Y2PdCuAl4 [Amm2] was studied in optB86b-vdW, where its density of electronic states g(E) within roughly 0.2 eV on either side of the Fermi level equals 0.305 states/eV per atom.
delafossite CuGaO2 [R-3m] (+0.8% uniaxial strain along [0001]) was studied in DFT-PBEsol, where its low-frequency dielectric constant equals 10.6.
Within DFT-PBEsol, Cu₃Ga₃SiSe₈ [P4̄] is found to have a ΔE_f of -0.45 eV atom⁻¹.
Within r2SCANh, Cs₂TlVSe₄ [I4̄2m] is found to have a volume per atom of 36.0 Å^3/atom.